DFT results

Crystal & Space group & System & Functional & Result \\
\hline
Re$_2$Zn$_2$PbTeO$_{14}$ & P$\bar{3}$1c, trigonal & - & HSE06 & calculated least direct gap 3.38 eV; calculated band gap with spin-orbit coupling 3.37 eV \\
BeZn$_2$MgTe$_4$ & I$\bar{4}$2m, tetragonal & - & r²SCAN+rVV10 & density 5.03 g/cm³; energy above competing phases 19 meV/atom; cohesive energy 2.99 eV/atom \\
TlRh2O4 & Pnma & - & r²SCAN & volume 11.8 Å³ per atom \\
WNb$_5$Li$_6$OF$_{35}$ & P1, triclinic & - & optB86b-vdW & density 3.85 g/cm³; energy above competing phases 64 meV/atom \\
PbKOF & F$\bar{4}$3m, cubic & - & r²SCAN & density-of-states mass of the electrons 2.36 mₑ; density-of-states mass of the holes 34.87 mₑ; mean hole mass in r2SCAN 33.63 mₑ; electrons' least distance to the next band, among the states near their edge 0.58 eV; electron mass in the lightest direction 1.00 mₑ; electron mass in the heaviest direction 1.00 mₑ \\
Fe$_4$ScP$_2$ & P4$_2$/mnm, tetragonal & - & r²SCAN & volume 13.0 Å³ per atom \\
LiCrSiO4 & P4122 & - & r²SCAN+U & largest atomic moment 2.39 μB; magnetisation 0.00 T; lead of parallel spins over the best other order -38 meV per magnetic atom \\
Lu$_8$O$_{11}$ & P1, triclinic & - & HSE06 & calculated band gap 1.31 eV \\
Mg2V4B9 & R-3m & - & a learned potential, on slabs that it relaxed and DFT didn't & mean surface energy of the equilibrium shape, from slabs that a learned potential relaxed and DFT didn't 1.37 J/m²; share of the equilibrium shape on its main form of face, from slabs that a learned potential relaxed and DFT didn't 55 %; flatness of the equilibrium shape, from slabs that a learned potential relaxed and DFT didn't 3.59; elongation of the equilibrium shape, from slabs that a learned potential relaxed and DFT didn't 1; sphericity of the equilibrium shape, from slabs that a learned potential relaxed and DFT didn't 0.72 \\
CrVTi$_2$Si$_8$ & P3$_2$21, trigonal & - & r²SCAN & volume 13.0 Å³ per atom \\
Zn11BeTe2Se10 & P3m1 & - & r²SCAN & density 5.28 g/cm³; cohesive energy 2.85 eV/atom \\
Ti$_4$ScN$_4$ & P$\bar{3}$m1, trigonal & copper dissolved at low concentration & r²SCAN & heat of solution of Cu 2.09 eV; heat of solution of Cu at saturation 2.16 eV; change of volume by one atom of Cu 10.4 Å³; excess of the heat at saturation over that from the element 0.07 eV \\